First-principles data

We ran harmonic transition-state theory on optB88-vdW//rev-vdW-DF2 on the reaction cyclo[C(CHCH2)CCCHCH]* → cyclo[C(CHCH)CCCHCH]* + H* on Ru(10-15) (remark: the same calculation in rev-vdW-DF2 missed its lab check on barriers) and found that its log10(k_1/s⁻¹), forward step, T = 200 °C is 6.8, its log10(k_1/s⁻¹), forward step, T = 300 °C is 7.8, its log10(k_1/s⁻¹), forward step, T = 400 °C is 8.5 and its log10 k_b (s⁻¹ per site, unit coverages) at 300 °C is 6.6.
When the surface reaction MoOF₃_ads → MoOF₂_ads + F_ads on single-crystal Mo(321) is calculated with harmonic transition-state theory on rev-vdW-DF2 (remark: this method missed its lab check on barriers), the log10(k_1/s⁻¹), forward step, T = 200 °C is 12.2, the log10(k_1/s⁻¹), forward step, T = 300 °C is 12.4, the log10(k_1/s⁻¹), forward step, T = 400 °C is 12.5 and the log10 k_b (s⁻¹ per site, unit coverages) at 300 °C is 5.4.
When the reaction Rh(Me-amd)(CO)* → Rh(CO)* + Me-amd* on Rh(111) (Me-amd: N,N'-dimethylacetamidinate) is calculated with harmonic transition-state theory on r2SCAN+rVV10//rev-vdW-DF2 (remark: the same calculation in rev-vdW-DF2 missed its lab check on barriers; the slab's lower magnetic state isn't used), the log10(k_1/s⁻¹), forward step, T = 200 °C is 6.7, the log10(k_1/s⁻¹), forward step, T = 300 °C is 7.9, the log10(k_1/s⁻¹), forward step, T = 400 °C is 8.7 and the log10 k_b (s⁻¹ per site, unit coverages) at 300 °C is 11.9.
We ran harmonic transition-state theory on rev-vdW-DF2 on the reaction Cu(acac)2* → Cu(acac)* + acac* on Al-terminated θ-CuAl2(001) precovered with 1.1 acac per nm² (1.83 nm² cell, acac: acetylacetonate) (remark: this method missed its lab check on clean surfaces' barriers; it may split as it lands; the barrier may be far too high, as the path may not begin at the reactant's lowest pose; the surface itself rearranges; may be too fast, as any rise to the separated fragments isn't counted) and found that its log10(k_1/s⁻¹), forward step, T = 200 °C is -0.1, its log10(k_1/s⁻¹), forward step, T = 300 °C is 2.2 and its log10(k_1/s⁻¹), forward step, T = 400 °C is 3.8.